r2SCAN meta-GGA predicts that B2NP (P-4m2) has a calculated bandgap energy of 0.70 eV.

HSE06 hybrid DFT gives ZnPtIrCa2 (Cm) a calculated bandgap energy of 0.00 eV.

GGA-PBEsol predicts that Ag4NiCo (P4/mmm) (fixed CoNiCu4 cell) has a calculated bandgap energy of 0.00 eV.

HSE06 hybrid DFT predicts that CuPd2Zn (Fm-3m) ((110) in-plane biaxial strain of -1.6%) has a calculated bandgap energy of 0.00 eV.

HSE06 hybrid DFT predicts that NaCuHgSiSSe3 (P1) has a calculated bandgap energy of 1.36 eV.

HSE06 hybrid DFT gives B2 ZnSc (Pm-3m) a calculated bandgap energy of 0.00 eV.

HISS+SOC predicts that ZnHg2Sn2S5 (R3m) has a calculated bandgap energy of 0.76 eV.

DD-r2SCANH predicts that ZnMg2O3 (P-3m1) has a calculated bandgap energy of 6.56 eV.

r2SCAN meta-GGA gives AuCaF5 (P-1) (+1% biaxial strain in (001), no Poisson relaxation) a calculated bandgap energy of 2.95 eV.

HSE06 hybrid DFT predicts that SiO2 (I-4) has a calculated bandgap energy of 7.48 eV. In the lab, SiO2 (hexagonal, P3121) shows a band gap of 8.9 eV (direct).

HSEsol predicts that Al6In2AgZn (Amm2) has a calculated bandgap energy of 0.00 eV.

HSEsol gives cotunnite HfO2 a calculated bandgap energy of 4.89 eV. Experimentally, HfO2 (monoclinic, P21/c) has a band gap of 6.0 eV (approximate).